Simulation summary

Formula	Symmetry	System	Functional	Remark	Result
Cu	Fm-3m, #225	ordered alloy with palladium at a site fraction x = 1/16 on the copper sublattice, Cu15Pd (neutral, Im-3m), loaded in tension along [110] with the transverse and shear stresses relaxed	r2SCAN	-	[001] lateral strain at a longitudinal tensile strain of 1% -0.8 %; [001] lateral strain at a longitudinal tensile strain of 2.5% -2.1 %; [001] lateral strain at a longitudinal tensile strain of 5% -4.3 %; [001] lateral strain at a longitudinal tensile strain of 6.2% -5.6 %; [001] lateral strain at a longitudinal tensile strain of 7.5% -6.9 %; [001] lateral strain at a longitudinal tensile strain of 8.8% -8.2 %
Al3Nb	I4/mmm, #139	D022 structure, uniaxial tension along [001] at a constant hydrostatic tension of 2 GPa, all other stress components relaxed, stress and strain measured from the hydrostatic state	r2SCAN	past the first instability in r2SCAN	[100] lateral strain at a longitudinal tensile strain of 17.5% -1.1 %; [100] lateral strain at a longitudinal tensile strain of 20% -1.2 %; [100] lateral strain at a longitudinal tensile strain of 22.5% -1.3 %; [100] lateral strain at a longitudinal tensile strain of 25% -1.4 %; [100] lateral strain at a longitudinal tensile strain of 27.5% -1.5 %; [100] lateral strain at a longitudinal tensile strain of 30% -1.5 %